{"formula": "tetragonal spinel lithium zinc niobate", "xc": "DFT (PBEsol)", "conduction-band effective mass [m_0]": 0.87}